Task: estimate the PBE+D3(BJ) result for C substituting for N in BN [F-43m] (1 in 27) (remark: doubtful: it includes the strain energy of another functional's geometry).
Answer: substitution energy 4.5 eV

Q: What does PBE+D3(BJ) give for Se replacing I (SeI) (3-fold site) in ordered Zr0.5Ti0.5NI [Pmm2] (1 in 8)?
A: The substitution energy is 1.7 eV.

Q: What does PBE give for Si substituting for N in Ga4P3N [P-43m] (1 in 4)?
A: The substitution energy is 0.3 eV.

Q: What does r2SCAN give for Se replacing Br (SeBr) in Be2YN2Br [P-6m2] (1 in 4)?
A: The substitution energy is 1.0 eV.

Q: What does PET-MAD-S 1.6 (machine-learned potential) give for Al substituting for In in Sc3InN4 [C2/m] (1 in 4)?
A: The substitution energy is -2.4 eV.

Task: estimate the LDA result for I replacing Se (ISe) (site 5 of 7) in ordered AlSe0.875S0.125 [Pm] (1 in 14) (remark: doubtful: it includes the strain energy of another functional's geometry).
Answer: substitution energy 1.1 eV

Task: estimate the MACE-MPA-0 (machine-learned potential) result for P replacing S (PS) in RbYOS [Pmm2] (1 in 8).
Answer: substitution energy 2.6 eV

Q: What does LDA give for P substituting for Se in CdIn2Se4 [P-42m] (1 in 16)?
A: The substitution energy is 2.0 eV.